Simulation summary

ferroelectric o-phase (Pca21) Hf0.5Zr0.5O2 (111) layer between two grounded Ru (0001) contacts, 6 cation planes thick, ordered alloy, hcp Ru strained to fit the film, abrupt single-domain model, polarization counted from cubic fluorite, with Sc in place of all the outermost cations and 1/2 O removed for each outermost cation at its top interface | PBEsol with a finer k-mesh on r2SCAN+rVV10 geometries (remark: not checked against measurements) | energy difference between polarization states (up minus down): -0.08 J/m2